Computed values

crystal & symmetry & system & theory & remark & result \\
\hline
W at the coincidence interface of Cu(111) with Ta-terminated WC-type TaN(0001) & - & one solute atom per 0.66 nm², matched at 4:3 surface cells, rotated by 30°, TaN strained by -0.6% and -0.6% & r2SCAN & not checked against measurements; an idealized interface, with no sites tried inside the TaN; the host has moments that may be an artifact; the conductor would break within itself first & E$_{seg}$^FS, solute from a bulk substitutional site in Cu to the TaN fracture surface (negative = binding) -0.36 eV \\
the reaction CH3CH2OH* → CH2CH2OH* + H* on Ru(0001) precovered with 1.9 (Cp) per nm² & - & 1.59 nm² cell & r2SCAN+rVV10//rev-vdW-DF2 & the same calculation in rev-vdW-DF2 missed its lab check on clean surfaces' barriers; the clean surface's cell may differ in width & change in transition-state energy from the clean surface, with both energies relative to the gas 0.31 eV \\
Al/Ru-terminated RuAl(110) with adsorbed CH$_{3}$C(CH$_{2}$)OH & - & - & detailed balance with unit sticking on optB88-vdW//rev-vdW-DF2 & the same calculation in rev-vdW-DF2 missed its lab check on binding energies & log₁₀ of the desorption rate coefficient in s⁻¹ at 200 °C 4.3; log₁₀ of the desorption rate coefficient in s⁻¹ at 300 °C 6.7; log₁₀ of the desorption rate coefficient in s⁻¹ at 400 °C 8.3 \\
amorphous In-Ga-O with In:Ga = 2:1 & - & O atom (bonded to 2 In and 1 Ga; 1.89 Å from the defect) at interstitial H (charge +1; as a hydroxyl; nearest metals In at 2.5 Å, In at 2.7 Å, In at 2.7 Å, In at 2.8 Å and In at 2.9 Å) & HSE06 on r2SCAN geometries & such values missed their lab check; a learned potential made the glass & C_Q (e²qQ/h) of ¹⁷O 4.58 MHz \\
ferroelectric orthorhombic hafnium oxide & - & vacancy–yttrium defect pair (VO–YHf), charge +2, spin 1/2, on the O site with 3 Hf at a mean 2.10 Å, about C1 symmetry, nucleus: O with 3 Hf at 2.05 to 2.33 Å and 1 O at 2.30 Å, 2.3 Å from the atom with the most spin & r2SCAN on HSE06 geometries & the electron may be partly the host's own; in a test radical the isotropic part was over 25% off the all-electron value & isotropic hyperfine interaction with the oxygen-17 nucleus -60.7 MHz; uniaxial hyperfine constant b of the oxygen-17 nucleus (A∥ = a + 2b) -58.5 MHz \\
clean Cu$_{2}$O(111) slab & - & Si atom (bonded to 2 N and 2 C) of intact adsorbed SiMe2(NMe2)2, adsorbed at an areal density of 0.81/nm² & r2SCAN+rVV10 & another termination may be more stable; the surface is metastable, as it has a lower form & smallest bond length d(Si–N) 1.73 angstrom; max. Si-N bond distance 1.83 angstrom; smallest bond length d(Si–C) 1.85 angstrom; max. Si-C bond distance 1.87 angstrom; height above the topmost non-hydrogen atom of the adsorbate-free surface 2.8 angstrom \\
As vacancy near the interface of Al$_{2}$O$_{3}$ on As-terminated GaAs(001) & - & 3.6 Å into the GaAs from interface 1, the upper As-terminated (001) face of GaAs against Al2O3, at a site bonded to 4 Ga & HISS & one site in one model; a metastable level in HSE06; includes a wider rearrangement of the stack; the defect moves or rebonds away from this site; the same calculation in HSE06 missed its lab check & +1/0 CTL relative to the GaAs VBM 0.94 eV \\
TiSi2 & Cmcm & Ar migration by the interstitial mechanism, on the way Ar takes a site of Si and pushes that atom out, in the fastest direction, along [001], under 1 bar of Ar, as if the solution stayed dilute and no compound formed & r2SCAN + harmonic transition-state theory & not checked against measurements; the lowest interstitial has a host atom off its site, which may take a high barrier to reach; the small cell strains the interstitial, raising its energy; the small cell strains the saddle, raising its energy; the barrier within one plane is at rougher settings; one saddle of the network is mostly a move of host atoms, with an assumed prefactor; one hop wasn't confirmed by a DFT saddle, so a barrier may be higher; a lower path may have been missed; reaching this path from the most stable site may cost more & base-10 logarithm of the permeability in atoms per meter per second at 100 °C -143.4; base-10 logarithm of the permeability in atoms per meter per second at 400 °C -72.9; base-10 logarithm of the permeability in atoms per meter per second at 800 °C -40.2 \\
gaseous SnH2F & - & name: fluorodihydridotin & binary-encounter-Bethe (BEB) theory on G0W0 levels//ωB97X-D3(BJ) & this method missed its lab check & maximum total electron-impact ionization cross section 5.80 Å² \\
amorphous In-Zn-O with In:Zn = 2:1 & - & In atom (bonded to 6 O; to 5 O without the defect; 3.68 Å from the defect) at interstitial H (charge -1; as H on metal; nearest metals In at 1.9 Å, In at 1.9 Å, In at 2.5 Å, In at 3.1 Å and In at 3.4 Å) & r2SCAN & such values missed their lab check, which had only other elements; a learned potential made the glass; the structure isn't a minimum in HSE06; usually not the lowest form at this charge; includes a lasting rearrangement of the glass; the sign means little, as η is near 1 & ¹¹⁵In quadrupolar coupling constant C_Q -128 MHz; quadrupolar asymmetry parameter η$_{Q}$ 0.94 \\
clean GaSb (110) & - & reaction Bi (adatom) + Sb (top layer) → Bi (top layer) + Sb (adatom) (incorporation of an adatom), 1.58 nm² slab cell & r2SCAN+rVV10 & - & Bader charge of the Bi adatom 0.06 e; Bader charge of Bi in the topmost layer -0.13 e \\
OH/Si(111) (1 ML, atop) & - & Mo atom (in Cl2MoO2; bonded to 2 O and 2 Cl, and to 2 O of the surface) of reacted MoO2Cl2 (split into Cl2MoO (on O) and O (on Si)), adsorbed at an areal density of 0.87/nm² & r2SCAN ΔSCF on r2SCAN+rVV10 geometries & its lab check passed, but had no case like this; an idealized termination; its calibration, in a metal, may not carry over; other products may be lower; less sure, as electrons probably drifted into a level that the hole pulls down; less sure for a transition metal in a compound & Mo 3d5/2 BE (vs. E$_{vac}$ of the adsorbate-free surface, one-point calibration to experiment) 234.52 eV \\